{"compound": "bcc Mo(100)/monoclinic ScTaO4(010) junction", "method": "r2SCAN+rVV10", "remark": "this method failed a lab check: work of separation", "work of separation [J/m2]": 1.94}
{"compound": "tetragonal K2PdCl4(100)/cubic SrF2(111) junction", "method": "r2SCAN+rVV10", "work of separation [J/m2]": 0.205, "minimum interfacial distance [Å]": 2.71, "dipole-induced potential shift at the interface [eV]": -0.852}
{"compound": "body-centered tetragonal In(001)/tetragonal Co2B(101) junction", "method": "r2SCAN+rVV10", "work of separation [J/m2]": 2.51, "minimum interfacial distance [Å]": 2.41, "ΔΦ (In relative to Co2B) [eV]": -0.535}
{"compound": "P213 ZrOS(100) on Fm-3m MgS(100)", "method": "r2SCAN+rVV10", "work of separation [J/m2]": 1.07, "minimum interfacial distance [Å]": 1.97, "dipole-induced potential shift at the interface [eV]": 0.107}
{"compound": "rhombohedral Sb(01-15)/rhombohedral Ni3Se2(01-12) junction, fit 4", "method": "r2SCAN+rVV10", "work of separation [J/m2]": 0.828, "minimum interfacial distance [Å]": 2.40, "ΔΦ (Sb relative to Ni3Se2) [eV]": -0.649}
{"compound": "cubic TiC(100)/fcc Rh(111) junction, fit 2", "method": "r2SCAN+rVV10", "work of separation [J/m2]": 3.62, "minimum interfacial distance [Å]": 2.06, "ΔΦ (TiC relative to Rh) [eV]": -0.661}
{"compound": "cubic LuS(100)/fcc Cu(111) junction, fit 3", "method": "r2SCAN+rVV10", "work of separation [J/m2]": 2.09, "minimum interfacial distance [Å]": 2.60, "ΔΦ (LuS relative to Cu) [eV]": -2.58}
{"compound": "tetragonal SrTiN2(001)/cubic Ge(110) junction, fit 2", "method": "r2SCAN+rVV10", "work of separation [J/m2]": 0.513, "minimum interfacial distance [Å]": 3.17, "dipole-induced potential shift at the interface [eV]": -1.78}
{"compound": "Pca21 ZrO2(110) on I-42d CuGaS2(110), fit 2", "method": "r2SCAN+rVV10", "work of separation [J/m2]": 1.36, "minimum interfacial distance [Å]": 1.86, "dipole-induced potential shift at the interface [eV]": -1.86}
{"compound": "bcc Li(110)/TaN(10-10) [P-6m2] junction", "method": "r2SCAN+rVV10", "work of separation [J/m2]": 2.05, "minimum interfacial distance [Å]": 2.17, "ΔΦ (Li relative to TaN) [eV]": -2.20}
{"compound": "cubic VN(100)/cubic TaN(100) junction", "method": "r2SCAN+rVV10", "work of separation [J/m2]": 1.85, "minimum interfacial distance [Å]": 2.02, "ΔΦ (VN relative to TaN) [eV]": 0.769}
{"compound": "P21/c SrNb2O6(101) on P21/c Ag2SiS3(10-1)", "method": "r2SCAN+rVV10", "work of separation [J/m2]": 0.531, "minimum interfacial distance [Å]": 1.66, "dipole-induced potential shift at the interface [eV]": -0.885}